Calculated properties

HSE06 predicts that the gallium–lanthanum complex (Ga_Al–La_Al) in alpha-Al2O3 (charge +2, spin 1, about C1 symmetry, nucleus: O with 4 Al at 1.87 to 2.24 Å and 1 O at 2.11 Å, 7.3 Å from the atom with the most spin) has a smallest-magnitude principal value of the ¹⁷O hyperfine tensor of 17.7 MHz, a ¹⁷O principal hyperfine coupling constant (middle by magnitude) of 17.7 MHz, a ¹⁷O HFC principal value Aii (greatest in magnitude) of -120 MHz and a core correction A1c to the ¹⁷O Fermi-contact hyperfine coupling of 38.8 MHz.

HSE06 gives Ag on Ti's site in tetragonal SrTiO3 (space group I4/mcm) (charge -2, spin 1/2, about Ci symmetry, nucleus: O with 2 Ti at 1.88 to 2.01 Å and 2 Sr at 2.57 to 2.65 Å, 5.9 Å from the atom with the most spin, mean of 2 alike) (remark: some of the distortion may be the host's own) a smallest-magnitude principal value of the ¹⁷O hyperfine tensor of -1.76 MHz, a ¹⁷O principal hyperfine coupling constant (middle by magnitude) of -1.82 MHz, a ¹⁷O HFC principal value Aii (greatest in magnitude) of -3.68 MHz and a core correction A1c to the ¹⁷O Fermi-contact hyperfine coupling of 0.43 MHz.

HSE06 gives the fluorine–nitrogen complex (F_O–N_O) in rock salt MgO (charge +1, spin 1/2, about C2 symmetry, nucleus: O with 6 Mg at 2.08 to 2.14 Å, 2.96 Å from the atom with the most spin, mean of 2 alike) a smallest-magnitude principal value of the ¹⁷O hyperfine tensor of 0.93 MHz, a ¹⁷O principal hyperfine coupling constant (middle by magnitude) of 0.93 MHz, a ¹⁷O HFC principal value Aii (greatest in magnitude) of -3.96 MHz and a core correction A1c to the ¹⁷O Fermi-contact hyperfine coupling of 1.08 MHz.

HSE06 predicts that the scandium–scandium complex (Sc_Hf–Sc_Hf) in ordered Hf0.5Zr0.5O2 (space group Pc) (polar orthorhombic phase, Hf and Zr in alternate (001) planes, charge -1, spin 1/2, about C1 symmetry, nucleus: O with 2 Zr at 2.04 to 2.14 Å and 1 Hf at 2.15 Å, 2.77 Å from the atom with the most spin) (remark: this charge is never the stable one) has a smallest-magnitude principal value of the ¹⁷O hyperfine tensor of -0.90 MHz, a ¹⁷O principal hyperfine coupling constant (middle by magnitude) of -1.01 MHz, a ¹⁷O HFC principal value Aii (greatest in magnitude) of -14.2 MHz and a core correction A1c to the ¹⁷O Fermi-contact hyperfine coupling of 3.47 MHz.

HSE06 predicts that strontium substituting for zirconium (Sr_Zr) in m-ZrO2 (charge -1, spin 1/2, about C1 symmetry, nucleus: O with 2 Zr at 2.04 to 2.11 Å, 1 O at 2.09 Å and 1 Sr at 2.38 Å, with the most spin) (remark: this charge is never the stable one) has a smallest-magnitude principal value of the ¹⁷O hyperfine tensor of 35.2 MHz, a ¹⁷O principal hyperfine coupling constant (middle by magnitude) of 36.9 MHz, a ¹⁷O HFC principal value Aii (greatest in magnitude) of -235 MHz and a core correction A1c to the ¹⁷O Fermi-contact hyperfine coupling of 78.0 MHz.

HSE06 predicts that cobalt substituting for hafnium (Co_Hf) in HfSiO4 (space group I41/amd) (charge -2, spin 3/2, about Cs symmetry, nucleus: O with 1 Si at 1.60 Å and 1 Hf at 2.04 Å, 2.39 Å from the atom with the most spin) has a smallest-magnitude principal value of the ¹⁷O hyperfine tensor of -4.74 MHz, a ¹⁷O principal hyperfine coupling constant (middle by magnitude) of -4.90 MHz, a ¹⁷O HFC principal value Aii (greatest in magnitude) of -10.5 MHz and a core correction A1c to the ¹⁷O Fermi-contact hyperfine coupling of 0.94 MHz.

HSE06 gives the aluminum–potassium complex (Al_Si–K_i) in alpha-quartz SiO2 (charge +1, spin 1/2, about C1 symmetry, nucleus: O with 2 Si at 1.61 to 1.62 Å, 2.56 Å from the atom with the most spin) (remark: HSE06, which gave the structure, may spread the hole too far) a smallest-magnitude principal value of the ¹⁷O hyperfine tensor of -2.46 MHz, a ¹⁷O principal hyperfine coupling constant (middle by magnitude) of -2.50 MHz, a ¹⁷O HFC principal value Aii (greatest in magnitude) of -30.5 MHz and a core correction A1c to the ¹⁷O Fermi-contact hyperfine coupling of 7.52 MHz.

HSE06 gives the nitrogen–nitrogen complex (N_O–N_O) in HfO2 (space group Pca21) (charge +1, spin 1/2, on the O site with 3 Hf at a mean 2.10 Å and the O site with 3 Hf at a mean 2.10 Å, about C1 symmetry, nucleus: O with 4 Hf at 2.10 to 2.31 Å, 2.52 Å from the atom with the most spin) (remark: the electron may be partly the host's own) a smallest-magnitude principal value of the ¹⁷O hyperfine tensor of -2.34 MHz, a ¹⁷O principal hyperfine coupling constant (middle by magnitude) of -2.49 MHz, a ¹⁷O HFC principal value Aii (greatest in magnitude) of -7.06 MHz and a core correction A1c to the ¹⁷O Fermi-contact hyperfine coupling of 0.85 MHz.